Simulation summary

formula & space group & functional & result \\
\hline
ReOF3 & P4_2/mnm, tetragonal & r²SCAN+rVV10 & Re 5d electron count per atom (filled states) 4.2; centroid of the occupied Re 5d PDOS (EF = 0) -5.60 eV; O 2p electron count per atom (filled states) 4.7; centroid of the occupied O 2p PDOS (EF = 0) -5.49 eV; F 2p electron count per atom (filled states) 5.4; centroid of the occupied F 2p PDOS (EF = 0) -5.39 eV \\
YbCoGe2 & Cmcm, orthorhombic & DFT (r2SCAN) & Ge 4s electron count per atom (filled states) 1.3; centroid of the occupied Ge 4s PDOS (EF = 0) -9.01 eV; Ge 4p electron count per atom (filled states) 2.8; centroid of the occupied Ge 4p PDOS (EF = 0) -3.34 eV \\
C12H8Cl2FeN4 & P21/c & r²SCAN+rVV10 & H 1s electron count per atom (filled states) 0.6; H 1s-band center vs. VBM (occupied states) -7.40 eV; Cl 3p electron count per atom (filled states) 5.6; Cl 3p-band center vs. VBM (occupied states) -3.65 eV \\
AsTe & C2 & r²SCAN+rVV10 & Te 5p electron count per atom (filled states) 4.1; Te 5p-band center vs. VBM (occupied states) -2.56 eV \\
Hf9W4As & P6_3/mmc, hexagonal & DFT (r2SCAN) & As 4p electron count per atom (filled states) 3.8; centroid of the occupied As 4p PDOS (EF = 0) -4.37 eV \\
K2Sr2PuO6 & C2/m, monoclinic & r²SCAN+U & O 2p electron count per atom (filled states) 4.9; O 2p-band center vs. VBM (occupied states) -2.28 eV \\
EuIrIn4 & Pmma, orthorhombic & DFT (r2SCAN) & In 5s electron count per atom (filled states) 1.0; centroid of the occupied In 5s PDOS (EF = 0) -5.81 eV; In 5p electron count per atom (filled states) 2.0; centroid of the occupied In 5p PDOS (EF = 0) -3.22 eV \\
Cs2KAlCl6 & Fm-3m, cubic & r²SCAN+rVV10 & Cs 5p electron count per atom (filled states) 6.0; Cs 5p-band center vs. VBM (occupied states) -6.04 eV; K 3p electron count per atom (filled states) 6.0; K 3p-band center vs. VBM (occupied states) -11.31 eV; Al 3p electron count per atom (filled states) 1.6; Cl 3p electron count per atom (filled states) 5.6 \\
Ni2CoTeO6 & R3, rhombohedral & r²SCAN+U & Te 5p electron count per atom (filled states) 1.2; Te 5p-band center vs. VBM (occupied states) -6.18 eV; O 2p electron count per atom (filled states) 5.1; O 2p-band center vs. VBM (occupied states) -3.39 eV \\
Mn2Sc2O7 & Fd-3m, cubic & r²SCAN+U & Mn 3d electron count per atom (filled states) 4.7; Mn 3d-band center vs. VBM (occupied states) -3.76 eV; Sc 3d electron count per atom (filled states) 1.1; Sc 3d-band center vs. VBM (occupied states) -2.99 eV; O 2p electron count per atom (filled states) 5.0; O 2p-band center vs. VBM (occupied states) -2.71 eV \\
KHgSbBr6 & P312, trigonal & r²SCAN+rVV10 & Sb 5p electron count per atom (filled states) 2.1; Br 4p electron count per atom (filled states) 5.5; Br 4p-band center vs. VBM (occupied states) -1.86 eV \\
NdNi2Si2 & I4/mmm, tetragonal & DFT (r2SCAN) & Nd 5d electron count per atom (filled states) 2.4; centroid of the occupied Nd 5d PDOS (EF = 0) -2.76 eV; Ni 3d electron count per atom (filled states) 8.9; centroid of the occupied Ni 3d PDOS (EF = 0) -2.21 eV; Si 3p electron count per atom (filled states) 3.0; centroid of the occupied Si 3p PDOS (EF = 0) -3.36 eV \\